First-principles data

formula; symmetry; case; method; remark; result
Fe2PtPd; P4/mmm, #123; -; DFT-PBE; -; cell volume per atom 14 Å³ per atom
InGa3S4; P3m1; neutral S vacancy (site 3 of 4), 32-atom cell, from the pure elements; PBE+D3(BJ); -; defect formation enthalpy ΔHf 3.2 eV
Co3NiCu2; C2/m, #12; -; DFT-PBE; -; "length of lattice vector a 4.364 Å; unit-cell parameter b 7.539 Å; cell parameter along the c axis 4.330 Å; mass density 8.939 g/cm^3; mean nearest-neighbor separation 2.482 Å; conventional unit-cell parameter β 109.0 degrees"
ordered Sn0.5Ge0.5Sb2TeS3; Cm, #8; -; SevenNet-0 (machine-learned potential); doubtful: it includes the strain energy of another functional's geometry; enthalpy of formation -0.2 eV per atom
alpha-MoSi2; I4/mmm; (001) surface, 3.9 Å film; DFT-PBE; -; near-Fermi-level density of states (DOS, window half-width ≈ 0.2 eV) 1.259 states/eV per atom
Ta2TiGe2Si4; C222, #21; -; WC; doubtful: it includes the strain energy of another functional's geometry; enthalpy of mixing ΔH_mix from the C222 end members Ta3Ge2Si4 and Ti3Ge2Si4 -26.12 meV/atom
ordered Zn0.5Hg0.5In2S4; F-43m, #216; -; DFT-PBE; -; CBM effective mass 0.08 m_0
YPtBi; F-43m; neutral Pt-on-Y antisite, 24-atom cell, from the pure elements; r2SCAN+rVV10; -; defect formation enthalpy ΔHf 5.0 eV
LuS; P63/mmc, #194; (10-10) slab, film thickness 15.7 Å; vdW-DF2; doubtful: it includes the strain energy of another functional's geometry; E_surf 0.8 J m⁻²
AuInTe2; P3m1; (11-20) surface, 6.8 Å film; DFT-PBEsol; -; E_vac − E_VBM 5.1 eV
sellaite (MgF2); -; Vac_Mg^0, simulation box of 24 atoms; r2SCAN+rVV10; -; net spin magnetisation per cell 2 μ_B
Rb2CdI4; I4/mmm; -; DFT-PBE; -; CBM effective mass 0.45 m_0
Zn2HfO4; Fd-3m, #227; -; DFT-PBEsol; -; "isotropic Poisson ratio (VRH) 0.374; longitudinal sound velocity vl (polycrystalline) 5.546 km/s; transverse sound velocity vt of the polycrystalline aggregate 2.488 km/s; Debye temperature ΘD from the average sound velocity 369.6 K"
Hf4C3N; Pm-3m, #221; Ti_Hf (next to 6 C), 1 of 16 replaced; DFT (r2SCAN); -; "length of lattice vector a 4.587 Å; mean distance between the dopant and its 6 nearest neighbours 2.260 Å; volume change per atom -1.073 %"
TiFe3Co2; Cmmm, #65; (100) slab, film thickness 4.0 Å; DFT-PBE; doubtful; "mean nearest-neighbor separation 2.410 Å; geometric slab thickness excluding atomic radii 2.496 Å; closest atom–atom distance 2.371 Å"
CoV2Se4; C2/m, #12; -; DFT-PBEsol; -; closest atom–atom distance 2.370 Å